{"formula": "near-interfacial V_O in an amorphous SiO2/InGaZnO4 bilayer, both layers amorphous", "case": "1.6 Å into the amorphous SiO2 from interface 1, total charge 0, reaction: the O vacancy + H2 → 2 H on its cations", "xc": "r²SCAN+rVV10", "remark": "one path at one site in one model; the bonds that change differ from those named; may include a change elsewhere in the stack; not checked against measurements", "EIS relative to neutral site + H2(g) [eV]": -0.13, "energy of the transition state with respect to the neutral site plus free H2 [eV]": 1.50, "ΔEFS vs. neutral site + H2(g) [eV]": -0.55}
{"formula": "V_O near the m-HfO2(001)/a-SiO2 interface", "case": "6.0 Å into the amorphous SiO2 from interface 1, total charge 0, reaction: Si-Si + H2 → Si-H + H-Si", "xc": "DFT-r2SCAN", "remark": "one path at one site in one model; an end point may not be fully relaxed; the path dips below its start; the reactants have a lower arrangement; not checked against measurements", "EIS relative to neutral site + H2(g) [eV]": 0.11}
{"formula": "a regular Al-O bond near the interface of amorphous Al2O3 on amorphous InGa3Zn2O8", "case": "1.9 Å into the amorphous Al2O3 from interface 1, total charge 0, reaction: Al-O + H2 → Al-H + H-O", "xc": "RPBE", "remark": "one path at one site in one model; the bonds that change differ from those named; not checked against measurements", "EIS relative to neutral site + H2(g) [eV]": 2.07, "energy of the transition state with respect to the neutral site plus free H2 [eV]": 2.99}
{"formula": "regular In-O bond near the a-Al2O3/a-InGaZn4O7 interface", "case": "2.0 Å into the amorphous InGaZn4O7 from interface 2, total charge 0, reaction: In-O + H2 → In-H + H-O", "xc": "RPBE", "remark": "one path at one site in one model; not checked against measurements", "EIS relative to neutral site + H2(g) [eV]": 0.96, "energy of the transition state with respect to the neutral site plus free H2 [eV]": 1.92, "ΔEFS vs. neutral site + H2(g) [eV]": 1.53}